DFT results

Within B3LYP-D4/C-PCM with 12 explicit outer waters, the neutral complex [Y(HO2)2(OH)(H2O)3] in water (dodecahedral, singlet, ligand bound by 2 O and 2 OH, protonated at coordinated O ×2; ligand, in any protonation state: peroxide) is found to have a mean bond length from Y to the ligand's O of 2.271 Å, a mean bond length from Y to the ligand's OH of 2.410 Å, a mean bond length from Y to hydroxide of 2.298 Å, a mean bond length from Y to water of 2.437 Å, a number of hydrogen bonds donated to the outer waters of 8 and a number of hydrogen bonds accepted from the outer waters of 8.